According to r2SCAN+rVV10, La6Ge2AsTe3 (C2/m, monoclinic) has a magnitude of e²qQ/h at the As site of 10.1 MHz and a highest pure quadrupole resonance frequency of arsenic of 5.45 MHz.
According to r2SCAN, YNi2CuGa4 (R-3m) has an electric field gradient V_zz at Y of 1.60 ×10²¹ V/m², a quadrupole asymmetry parameter for yttrium of 0.00, an electric field gradient V_zz at Ni of 0.44 ×10²¹ V/m², a quadrupole asymmetry parameter for nickel of 0.00, a magnitude of e²qQ/h at the Ni site of 1.72 MHz and a highest pure quadrupole resonance frequency of nickel of 0.862 MHz.